Within PBE, ordered Sc0.75In0.25N (space group Fmmm, no. 69) is found to have a computed maximum gap around the Fermi energy of 0.708 eV and a computed HOMO-LUMO gap of 0.708 eV.

The (11-20) surface of ilmenite-type magnesium metastannate (10.5 Å thick layer) was studied in HSE06@PBE, where its E_vac − E_CBM equals 5.01 eV.

Within PBE, O_i^{0} in CaC2-type lanthanum carbide (calculated in a cell of 24 atoms) is found to have a displacement d_max of the most displaced host atom of 0.329 Å.

V_Pd^{0} in Lu2PbPd2 (space group P4/mbm, no. 127) (calculated in a cell of 30 atoms) was studied in r2SCAN, where its mean outward NN displacement Δr around the defect equals -0.027 Å and its displacement d_max of the most displaced host atom equals 0.129 Å.

Si3C (space group R3m) was studied in r2SCAN, where its unit-cell edge length a equals 3.400 Å and its c-axis length equals 17.59 Å.

V_O^{0} (site 5 of 8) in InO8Sc3Zn2 (space group Cm, no. 8) (28-atom supercell, referenced to the pure elements) was studied in PBE (remark: doubtful: it includes the strain energy of another functional's geometry), where its E_f equals 4.06 eV.

The (11-20) surface of ordered In0.25Al0.75N (space group P3m1, no. 156) (8.0 Å thick layer) was studied in LDA (remark: doubtful: it includes the strain energy of another functional's geometry), where its surface formation energy equals 1.91 J m-2.

Within RPBE, the (010) surface of VNbS4 (space group Cmmm) (16.6 Å film) is found to have an E_vac − EF of 5.30 eV.

Within optB88-vdW, Sn3Si2GeO12 (space group P2) (remark: doubtful: it includes the strain energy of another functional's geometry) is found to have a ΔEf of -1.79 eV atom⁻¹.

La_Ca (6-fold site) in AsCa3Sb (space group Pmm2, no. 25) (with 8.33% lanthanum and -1% equibiaxial strain parallel to (001) in the ordered crystal's frame) was studied in PBE, where its unit-cell edge length a equals 4.745 Å, its cell parameter along the b axis equals 5.235 Å, its c-axis length equals 7.314 Å, its mean dopant–neighbour distance over the 6 closest atoms equals 3.332 Å and its relative change in mean atomic volume equals 0.389 %.

The (0001) surface of MoPb2 (space group P6222) (12.6 Å film) was studied in PW91 (remark: doubtful: it includes the strain energy of another functional's geometry), where its surface formation energy equals 0.50 J m-2.

Al4Ga8C3 (space group C2) was studied in PBE, where its D_calc equals 3.943 g/cm³, its average distance from each atom to its closest neighbor equals 2.089 Å, its unit-cell edge length a equals 12.58 Å, its cell parameter along the b axis equals 7.596 Å, its c-axis length equals 7.317 Å and its interaxial angle β in the conventional cell equals 122.3 degrees.